DFT results

According to r2SCAN+D4, SbOBr (space group C2/m) has a frequency of ¹²¹Sb's highest NQR line of 128.5 MHz.